Computed values

amorphous InGaZnO4 with 6.9 OH/nm², reaction HfCl4 → HfCl3* + Cl* at a full inhibitor layer of (dimethylamino)trimethylsilane (bound by SiMe3(NMe2) + H* → SiC3H9* + C2H7N; 3.4 per nm²), less one molecule per cell,, 1.16 nm² cell, gas at 10 Pa
functional: transition-state theory on optB88-vdW//r²SCAN+rVV10
remark: not checked against measurements; from a constrained structure, not a true saddle; one patch of a glass that a learned potential made; the product can fall back, so it assumes a further step that takes 1 s; the slab has a lower form; the top may be a constrained point on the way into the layer; with estimated vibrations
log10 of net reaction events per site per second at 150 °C, disregarding competing reactions: 3.4
log10 of net reaction events per site per second at 250 °C, disregarding competing reactions: 2.4
log10 of net reaction events per site per second at 350 °C, disregarding competing reactions: 0.1

SiO2 in the amorphous state, one Ar atom, at one cell's bottleneck, in a ring of 7 Si and 7 O atoms, centred 2.2 Å from the nearest atom of the undisturbed glass, closest contact Ar to O 2.57 Å
functional: r²SCAN+rVV10
remark: not checked against measurements; a learned potential made the glass
activation energy for permeation, from the gas phase to the top of the easiest path through the glass: 1.15 eV
activation energy for diffusion, from the most stable site to the top of the easiest path through the glass: 1.37 eV
ZPE correction to the permeation barrier: 0.03 eV